Crystal, Symmetry, Theory, Volume per atom [Å^3/atom]
ZnPb4Se5, I-4m2, PET-OMAD-S (machine-learned potential), 34.3